| formula | space group | case | theory | remark | result |
|---|---|---|---|---|---|
| platinum (Pt) | Fm-3m, cubic | Ar–vacancy complex, Ar adjacent to 12 Pt | r2SCAN | run without spin, though r2SCAN would give the crystal moments | lowest of the three local vibrational mode energies of Ar (host atoms fixed) 29 meV; second-lowest of the three local vibrational mode energies of Ar (host atoms fixed) 29 meV; highest vibrational mode energy ħω of Ar (host atoms fixed) 29 meV |
| IrSi | Pnma | Ar migration by the interstitial mechanism, on the way Ar takes a site of Si and pushes that atom out, at the highest saddle for diffusion within the (001) plane, Ar next to 3 Ir and 3 Si, host Ir/Si displaced off the lattice sites | r2SCAN | - | lower vibrational energy ħω of Ar perpendicular to the migration path (host atoms fixed) 24 meV; ħω of Ar (stiffer of two modes perpendicular to the path, fixed host) 44 meV |
| Al$_{3}$Ru$_{2}$ | I4/mmm, tetragonal | one Ar atom captured by the Ru monovacancy, Ar adjacent to 9 Al and 5 Ru | r2SCAN | - | lowest of the three local vibrational mode energies of Ar (host atoms fixed) 16 meV; second-lowest of the three local vibrational mode energies of Ar (host atoms fixed) 24 meV; highest vibrational mode energy ħω of Ar (host atoms fixed) 24 meV |